gaseous SF4⁺, doublet, cation of: sulfur tetrafluoride by ωB97X-D3(BJ) => min. S-F distance (centre to ligand) 1.497 angstrom, longest S–F distance from the central atom to a ligand 1.562 angstrom, minimum F-S-F angle 96 deg, ∠(F–S–F)_max 160 deg
amorphous mixed oxide of indium, gallium and zinc in the atomic proportions 1:2:1, O atom (of a hydroxyl; neighbours Ga at 1.87 Å (which has 4 O), Zn at 1.98 Å (4 O); H at 0.987 Å; 0.99 Å from the defect) at interstitial H (charge +1; as a hydroxyl; nearest metals Zn at 2.4 Å, Ga at 2.4 Å, In at 2.4 Å, Ga at 2.8 Å and In at 2.8 Å) by r²SCAN with a full core hole (remark: such values missed their lab check; a learned potential made the glass) => oxygen K-edge absorption threshold shift ΔE relative to the same atom in the absence of the defect 1.76 eV, E_centroid(with defect) − E_centroid(without defect) for the same atom's O K-edge absorption 0.98 eV
(Al, F) co-doped rutile TiO2 with 1 Al replacing Ti and 1 F replacing O in 8 formula units, lowest arrangement found, (110) film clamped to the lattice of IrO2, space group Cm, the ideal rutile cell's axes a ≤ b by PBEsol (remark: not checked against measurements; undoped rutile TiO2 comes out much too soft; includes local shifts around the defects) => polar displacement parallel to a averaged over titanium sites 0.004 angstrom, mean Ti polar displacement along the b axis 0.004 angstrom, avg. Ti polar shift ∥ c 0.218 angstrom
otherwise clean Si(001)-2×1 with one Ge atom in the nearest like top site not bonded to the site, reaction SiH2Cl* → SiH2* + Cl* (decomposition of an adsorbed fragment; the group's Cl moves to a surface Si atom that is three or more bonds from its site, and its Si atom bonds to a surface Si atom that is two bonds from its site) at the two atoms of one dimer (Si-SiH2Cl and Si-Cl), 2.36 nm² cell by RPBE//r²SCAN+rVV10 (remark: not checked against measurements) => E_rxn to the product, at the best site located -0.71 eV
isolated neutral Pd–Ba diatomic system, lowest electronic state found, classical scattering by the repulsive part of the potential, by centre-of-mass energy by scalar-relativistic PBE0 (remark: not checked against measurements) => momentum-transfer cross section at 100 eV 5.21 Å², momentum-transfer cross section at 300 eV 3.49 Å², momentum-transfer cross section at 1000 eV 2.03 Å², momentum-transfer cross section at 3000 eV 1.10 Å²
tetragonal O3PbTi, Zn substituting for Pb (Zn_Pb) by DD-RSH-CAM (remark: this charge state isn't settled) => d_min(Zn–O), q = 0 2.00 angstrom, distance of the Zn atom from the lattice site, charge 0 0.93 angstrom, d_min(Zn–O), q = -2 2.78 angstrom, distance of the Zn atom from the lattice site, charge -2 0.27 angstrom
zinc-blende AsGa, interstitial Cu atom (Cu_i), charge +1, no free-carrier scattering by PBEsol (partly with r²SCAN force constants) + T-matrix and Boltzmann transport (remark: the same calculation in r2SCAN missed its lab check on dopants that give free carriers; the defect's scattering is probably a little low; rough, as an atom is too loosely held to be harmonic; rough, as it relaxed to another structure than r2SCAN's; that move may be an artifact of one k-point) => k_L (300 K, defect conc. 1e17 cm⁻³) 35.8 W m⁻¹ K⁻¹, lattice component of the thermal conductivity at 300 K with 1 × 10¹⁸ defects per cm³ 34.7 W m⁻¹ K⁻¹, lattice heat conductivity for 1 × 10¹⁹ defects per cubic centimeter at 300 K 29.9 W m⁻¹ K⁻¹, phonon thermal conductivity at 300 K and a defect density of 1 × 10²⁰ cm⁻³ 18.3 W m⁻¹ K⁻¹, phonon heat conductivity for 1 × 10²¹ defects per cubic centimeter at 300 K 7.60 W m⁻¹ K⁻¹
amorphous In-Ga-Zn oxide (In:Ga:Zn = 2:1:2), O atom (bonded to 1 In, 1 Ga and 1 Zn; 3.26 Å from the defect) at interstitial H (charge -1; as a hydroxyl; nearest metals In at 2.6 Å, Zn at 2.7 Å, In at 2.7 Å, In at 2.7 Å and In at 2.8 Å) by HSE06 on r²SCAN geometries (remark: such values missed their lab check; a learned potential made the glass; it may ionize in a larger cell; metals trap two of the electrons, and in HSE06 such forms are almost never as stable as charge +1; includes a lasting rearrangement of the glass) => ¹⁷O NMR quadrupolar coupling parameter C_Q -3.40 MHz
planar-constrained hexagonal h-Ga0.75Sc0.25N with 2.08% of the cations replaced by B, stress-free, one quasi-random Ga35Sc12BN48 cell by HSE06 on r²SCAN+rVV10 geometries (remark: not checked against measurements) => energy above the wurtzite phase 268.0 meV per formula unit
NiAl (CsCl-type) Σ9[1-10](221) STGB with Ni on Al sites, 4.06 solute atoms per nm² by r²SCAN + Landauer transport (remark: this method missed its lab check on pure metals' clean boundaries; a lower structure may exist; may not be converged) => solute contribution to the specific grain boundary resistance 0.090 fΩ m², RA 1.21 fΩ m², 1 − T̄ (T̄ = mean electron transmission probability) 56.1 %, areal Landauer conductance 0.4652 ×10¹⁵ S/m²
InGaZnO4 (amorphous, 6.9 surface OH per nm²), surface O atom (bonded to In, and to Ta of the adsorbate; accepting an H bond from O; 0.1 Å above the adsorbate-free surface's top heavy atom) beside intact adsorbed TaCl5, coverage 0.86 per nm² by r²SCAN on r²SCAN+rVV10 geometries (remark: one small patch, and a learned potential made the glass; the surface is metastable, as it has a lower form; at best metastable, as a reacted form is lower; a bond of the surface opens) => Bader effective charge of oxygen in the ground state -1.13 e, q_Bader(O) with the core hole (hole charge included) -0.72 e
isolated neutral Ni–Au diatomic system, lowest electronic state found, head-on collision, by centre-of-mass energy by scalar-relativistic LDA (remark: not checked against measurements) => minimum approach distance at an energy of 1 eV 1.751 angstrom, minimum approach distance at an energy of 3 eV 1.684 angstrom, minimum approach distance at an energy of 10 eV 1.541 angstrom, minimum approach distance at an energy of 30 eV 1.348 angstrom, minimum approach distance at an energy of 100 eV 1.101 angstrom, minimum approach distance at an energy of 300 eV 0.875 angstrom
pristine W(110), reaction HfCp2Me2 → Hf(C5H5)2Me* + Me* (HfCp2Me2 = bis(cyclopentadienyl)dimethylhafnium) at a full inhibitor layer of butylphosphonic acid (bound by BuPO3H2 → PC4H10O3* + ½ H2; 5.4 per nm²), less one molecule per cell,, 1.48 nm² cell by rev-vdW-DF2//r²SCAN+rVV10 (remark: not checked against measurements; from a constrained structure, not a true saddle; its electronic state is in doubt; the inhibitors move aside, over an unknown barrier; the reference layer relaxed to a lower form) => surface reaction barrier starting from the adsorbed state 6.21 eV
amorphous mixed oxide of indium, gallium and zinc in the atomic proportions 1:3:2, O atom (bonded to 2 Ga and 1 Zn; 3.71 Å from the defect) at interstitial H (charge -1; as a hydroxyl; nearest metals Ga at 2.4 Å, Zn at 2.6 Å, In at 3.0 Å, Ga at 3.1 Å and Zn at 3.3 Å) by r2SCAN (remark: not checked against measurements; a learned potential made the glass; metals trap two of the electrons, and in HSE06 such forms are almost never as stable as charge +1; includes a lasting rearrangement of the glass; without the cell's charged background, about 0.2 eV higher per unit of positive charge; with the core hole its sign may differ) => initial-state oxygen 1s core-electron binding energy minus its mean value in the film without defects -0.22 eV, initial-state O 1s core-level shift (CLS) from the same atom's binding energy in the pristine structure -0.29 eV
reaction Ru(acac)2(CO)2(g) + 2 CH3CH2OH(g) → Ru(s) + 2 CH3CHO(g) + 9/2 C2H4(g) + 3 CO2(g), acac: acetylacetonate by RPBE//rev-vdW-DF2 (remark: this method missed its lab check, putting depositions too far uphill) => electronic contribution to the reaction energy 2.06 eV, thermodynamic driving force as ΔG of reaction at 200 °C, each gas at 1 bar -3.24 eV, thermodynamic driving force as ΔG of reaction at 300 °C, each gas at 1 bar -4.22 eV, thermodynamic driving force as ΔG of reaction at 400 °C, each gas at 1 bar -5.19 eV
SrRu4Sb12 (Im-3), r2SCAN structure by r²SCAN with spin–orbit coupling => ⟨v_F⟩ 2.63 ×10⁵ m/s
gas-phase dipolar dissociation e⁻ + TeCl → Te⁺ + Cl⁻ + e⁻ by ωB97M-V//ωB97X-D3(BJ) (remark: not checked against measurements) => 0 K thermochemical limit for the reaction 8.06 eV
gaseous IrBr2 by ωB97M-V//PBE0-D3(BJ) (remark: spin-orbit coupling is treated only roughly) => relative energy of the broken-symmetry doublet (quartet = 0) 57.5 kJ/mol
2H-MoTe2 (P63/mmc), Zr substituting for Mo (Zr_Mo), with the pure elements as reservoirs by rev-vdW-DF2 with HSE06 band edges (remark: not checked against measurements) => defect formation energy E^f for a mid-gap Fermi level -1.24 eV, favoured charge state with the Fermi energy at the middle of the band gap -2 e
aqueous [In(NH3)2(H2O)4]³⁺, octahedral, singlet by B3LYP-D4/C-PCM with no outer waters => indium–nitrogen bond distance for the ammine ligand 2.204 angstrom, In–O(H2O) bond length 2.251 angstrom
a-Si3N4 with 4.3 NH2/nm² and 4.3 NH/nm², TiBr4 adsorbed, 1.16 nm² cell by HSE06-D3(BJ)//r²SCAN+rVV10 (remark: not checked against measurements; includes a surface proton's move; one patch of a glass that a learned potential made; the slab has a lower form) => molecular adsorption energy (negative if bound) -2.26 eV
Hf(NH3)F4 adsorbed on HfN(100) exposing both Hf and N atoms by optB88-vdW//rev-vdW-DF2 (remark: the same calculation in rev-vdW-DF2 missed its lab check; the program warned about an electronic state) => formation energy referenced to solid Hf and gas-phase HF, NH3 and H2 -11.38 eV
bilayer SnSe2 (antiparallel, AbC AcB stacking), under a vertical pressure of 8 GPa, sites lettered from the bottom, anions in capitals by rev-vdW-DF2 with spin-orbit coupling (remark: not checked against measurements) => ⟨φ⟩_top − ⟨φ⟩_bottom (layer averages of the electrostatic potential at the atoms) 80.9 mV
otherwise hydrogen-terminated Ge(110) surface, band of the Ge-H stretch of GeH bonded to three Ge (one mode per cell) at the reacting site before the step SiH4(g) → SiH3* + H* (at two bonded surface atoms (bare Ge and bare Ge)), 1.4 nm² cell by rev-vdW-DF2 (remark: not checked against measurements) => infrared intensity I_⊥ (per cell, field perpendicular to the surface plane) 14 km/mol